Calculated properties

monoclinic Hg3TeS2(010) in No. 9 / the study of adsorption in HSE06 (starting from r²SCAN's structures) (remark: at this coverage) / HSE06 adsorption energy of H 0.91 eV
Hf2AlN MAX phase in No. 194, dilute limit of Si doping / DFT-LDA / N-site substitutional solution enthalpy of Si 1.48 eV / heat of solution of silicon on the nitrogen sublattice at the solubility limit 3.13 eV / misfit volume of substitutional silicon on the nitrogen sublattice 14.6 Å³
monoclinic MnCo3B4(012) in No. 6 / RPBE / RPBE-calculated hydrogen adsorption energy ΔE_H* -0.354 eV / energy of adsorption of CO (GGA-RPBE) -1.31 eV / difference in adsorption energy (H minus CO) calculated with the RPBE functional 0.96 eV
CuAlTeS in I212121 / r²SCAN+rVV10, without spin-orbit coupling, averaged at 300 K, over all directions / avg. m_h* 0.84 mₑ
CaAlTaO5 in C2/c / hybrid DFT (HSE06) / calculated direct gap E_g^dir 5.65 eV
monoclinic CaBi16Ni7O48 in No. 12 / r²SCAN+U / mean atomic volume 13 Å³/atom
Nb3SiTe6 in Pnma / r²SCAN+D4 / shear modulus 24 GPa / Young's modulus (Y) 59 GPa
ZrWSi in Pnma / DFT (PBEsol) / mass density 10.15 g/cm³ / energy relative to competing phases -17 meV/atom / N(E_F) 0.40 per eV per atom
monoclinic Ag2CdSnSeS3(111) in No. 8 / r²SCAN+rVV10 (remark: a learned potential puts a cut that couldn't be used 0.15 J/m² lower) / EA (semi-local DFT) 5.23 eV / semilocal ionisation potential IP = E_vac − E_V 5.71 eV
cubic CaSnF6(100) in No. 225 / HSE06, as a correction to r²SCAN+rVV10 / HSE06 depth of the valence band maximum below the vacuum level 11.64 eV / HSE06 electron affinity of the most stable surface 3.51 eV
cubic Pr3Ni6Si2(110) in No. 229 / DFT (r2SCAN) (remark: on the PrNiSi side of (110), with the saddle 0.12 eV below the gas) / r2SCAN NH3(g) dissociative chemisorption barrier 0.00 eV
Pt17SiO36 in P-3m1, (0001) surface / r²SCAN+rVV10 / surface formation energy 0.3 J/m^2
orthorhombic MgZnS2 in No. 33 / r²SCAN+rVV10 / bulk modulus B 70 GPa
rhombohedral BiGeTe3 in No. 148, start: HSE06 / GW (G0W0@HSE06) / calculated band gap E_g 0.7 eV
orthorhombic Sm3Co2Ge3(001) in No. 63, no spin / DFT (PBEsol) / surface formation energy 1.1 J/m^2
BaSrI4 in Imma / hybrid DFT (HSE06) / calculated band gap E_g 4.7 eV